Simulation summary

With RPBE on r²SCAN+rVV10 geometries, we obtain for a wurtzite-phase Al0.67Sc0.33N(0001) layer between two molybdenum (110) contacts held at the same potential (8 cation planes thick, ordered alloy with zigzag chains of the rarer cation, bcc Mo strained to fit the film, single domain, with 1/3 F added for each outermost cation at its top interface, polarized away from the top interface) (remark: not checked against measurements; an interface reacted) a top-interface n-type SBH change from its stoichiometric value of 0.03 eV.
Calculations on a shorted capacitor of polar (Pca21) Hf0.5Zr0.5O2 (001) between W(110) electrodes (8 cation planes thick, ordered alloy, bcc W strained to fit the film, abrupt single-domain model, polarization counted from cubic fluorite, with Mo in place of all the outermost cations and 1 O added for each outermost cation at its top interface, polarized away from the top interface) with PBEsol on r²SCAN+rVV10 geometries (remark: not checked against measurements; sensitive to spin) yield a top-interface n-type SBH change from its stoichiometric value of 0.61 eV.
With TASK on r²SCAN+rVV10 geometries, we obtain for a shorted capacitor of polar (Pca21) ZrO2 (001) between W(110) electrodes (8 cation planes thick, bcc W strained to fit the film, abrupt single-domain model, polarization counted from cubic fluorite, with 1/2 O removed and 1/2 F added for each outermost cation at its top interface, polarized away from the top interface) (remark: not checked against measurements) a top-interface n-type SBH change from its stoichiometric value of -0.19 eV.
Calculations on a short-circuited metal-ferroelectric-metal capacitor with (001)-oriented Pca21 Hf0.5Zr0.5O2 and RuAl(110) electrodes (8-cation-plane ordered film, CsCl-type RuAl strained to the film lattice, abrupt single-domain model, cubic fluorite as the zero of polarization, 1/2 F added for every outermost cation at the top interface, P directed toward it) with PBEsol on r²SCAN+rVV10 geometries (remark: not checked against measurements) yield a top-interface n-type SBH change from its stoichiometric value of 0.44 eV.
Calculations on a polar tetragonal (P4mm) PbTiO3(001) slab between the (001) faces of two short-circuited platinum electrodes (17 cation planes, PbO termination, platinum (fcc) strained to fit the film, abrupt single-domain model, barium replacing every outermost cation at the top interface, polarization pointing away from the top) with LDA on r²SCAN+rVV10 geometries (remark: not checked against measurements) yield a top-interface n-type SBH change from its stoichiometric value of 0.16 eV.
Calculations on a shorted parallel-plate capacitor made of (0001)-oriented WZ Al0.67Sc0.33N and (111)-oriented, titanium-terminated TiN electrodes (8 cation planes thick, ordered alloy with zigzag chains of the rarer cation, rock-salt TiN strained to fit the film, abrupt single-domain model, with 1/3 N removed and 1/3 O added for each outermost cation at its top interface, polarized toward the top interface) with TASK on r²SCAN+rVV10 geometries (remark: not checked against measurements; the electrode is strained by up to 5.6%) yield a top-interface n-type SBH change from its stoichiometric value of -1.10 eV.
Calculations on a short-circuited CoSi2(001)/Hf0.5Zr0.5O2(001)/CoSi2(001) capacitor with a ferroelectric Pca2_1 film and Si-terminated electrodes (8 cation planes thick, ordered alloy, fluorite-type CoSi2 strained to fit the film, abrupt single-domain model, polarization counted from cubic fluorite, with 1 O added for each outermost cation at its top interface, polarized toward the top interface) with RPBE on r²SCAN+rVV10 geometries (remark: not checked against measurements; the electrode is strained by up to 5.1%; an electrode reconstructed) yield a top-interface n-type SBH change from its stoichiometric value of -0.33 eV.
Calculations on a wurtzite-phase Al0.67Sc0.33N(0001) layer between two platinum (111) contacts held at the same potential (8 cation planes thick, ordered alloy with zigzag chains of the rarer cation, fcc Pt strained to fit the film, abrupt single-domain model, with 1 N removed and 1 O added for each outermost cation at its top interface, polarized toward the top interface) with RPBE on r²SCAN+rVV10 geometries (remark: not checked against measurements; a band edge is near the Fermi level in r2SCAN+rVV10, so carriers may spill into the film) yield a top-interface n-type SBH change from its stoichiometric value of -2.12 eV.
Calculations on a zero-bias MIM junction of FE Hf0.5Zr0.5O2(001) (Pca2_1) with Mo(110) on both sides (8 cation monolayers, ordered alloy, bcc Mo epitaxially strained to the film, abrupt interfaces, single domain, cubic fluorite reference for P, modified top interface (outermost cations all La, 1/2 O vacancies per outermost cation), P directed from the film into the top electrode) with PBEsol on r²SCAN+rVV10 geometries (remark: not checked against measurements) yield a top-interface n-type SBH change from its stoichiometric value of 0.04 eV.
With RPBE on r²SCAN+rVV10 geometries, we obtain for a zero-bias MIM junction of FE HfO2(001) (Pca2_1) with Mo(110) on both sides (8 cation planes thick, bcc Mo strained to fit the film, abrupt single-domain model, polarization counted from cubic fluorite, with 1/2 H added for each outermost cation at its top interface, polarized toward the top interface) (remark: not checked against measurements) a top-interface n-type SBH change from its stoichiometric value of -0.11 eV.
Calculations on a shorted capacitor of polar (Pca21) Hf0.5Zr0.5O2 (111) between Ir(111) electrodes (6 cation planes thick, ordered alloy, fcc Ir strained to fit the film, abrupt single-domain model, polarization counted from cubic fluorite, with 1/2 O removed and 1/2 N added for each outermost cation at its top interface, polarized away from the top interface) with PBEsol on r²SCAN+rVV10 geometries (remark: not checked against measurements) yield a top-interface n-type SBH change from its stoichiometric value of -0.13 eV.
With LDA on r²SCAN+rVV10 geometries, we obtain for a shorted capacitor of polar (Pca21) Hf0.5Zr0.5O2 (001) between O-ended RuO2(100) electrodes (8 cation planes thick, ordered alloy, rutile RuO2 strained to fit the film, abrupt single-domain model, polarization counted from cubic fluorite, with 1 O removed for each outermost cation at its top interface, polarized away from the top interface) (remark: not checked against measurements; an electrode reconstructed; sensitive to spin; sensitive to spin in the reference capacitor; the reference film became distorted at an interface) a top-interface n-type SBH change from its stoichiometric value of -1.31 eV.
With PBEsol on r²SCAN+rVV10 geometries, we obtain for an MFM capacitor at V = 0 (film: Pca21 Hf0.5Zr0.5O2 (001), both electrodes: IrO2 (100) with O termination) (8 cation planes thick, ordered alloy, rutile IrO2 strained to fit the film, abrupt single-domain model, polarization counted from cubic fluorite, with 1/2 O removed and 1/2 F added for each outermost cation at its top interface, polarized away from the top interface) (remark: not checked against measurements; the reference film became distorted at an interface) a top-interface n-type SBH change from its stoichiometric value of -0.73 eV.
Calculations on a shorted capacitor of polar (Pca21) Hf0.5Zr0.5O2 (111) between Pt(111) electrodes (6 cation planes thick, ordered alloy, fcc Pt strained to fit the film, abrupt single-domain model, polarization counted from cubic fluorite, with W in place of all the outermost cations and 1 O added for each outermost cation at its top interface, polarized away from the top interface) with r²SCAN+rVV10 (remark: not checked against measurements; an electrode reconstructed; sensitive to spin; the film became distorted at an interface; an electrode reconstructed in the reference capacitor) yield a top-interface n-type SBH change from its stoichiometric value of -0.18 eV.
With RPBE on r²SCAN+rVV10 geometries, we obtain for an MFM capacitor at V = 0 (film: Pca21 Hf0.5Zr0.5O2 (001), both electrodes: TaN (111) with Ta termination) (8 cation planes across the film, ordered alloy, misfit taken up by straining the rock-salt TaN, abrupt single-domain approximation, P measured from cubic fluorite, 1/2 H inserted per terminal cation at the top interface, upward polarization) (remark: not checked against measurements; an electrode reconstructed; an electrode reconstructed in the reference capacitor) a top-interface n-type SBH change from its stoichiometric value of -0.79 eV.
With LDA on r²SCAN+rVV10 geometries, we obtain for a shorted capacitor of wurtzite Al0.67Sc0.33N (0001) between Ru(0001) electrodes (8 cation planes thick, ordered alloy with zigzag chains of the rarer cation, hcp Ru strained to fit the film, abrupt single-domain model, with 2/3 N added for each outermost cation at its top interface, polarized toward the top interface) (remark: not checked against measurements) a top-interface n-type SBH change from its stoichiometric value of 0.34 eV.
With TASK on r²SCAN+rVV10 geometries, we obtain for wurtzite AlN(0001) sandwiched between short-circuited Ru(0001) electrodes (8 cation planes thick, hcp Ru strained to fit the film, abrupt single-domain model, with 1/3 N added for each outermost cation at its top interface, polarized toward the top interface) (remark: not checked against measurements; sensitive to the k-mesh in the reference capacitor) a top-interface n-type SBH change from its stoichiometric value of -0.24 eV.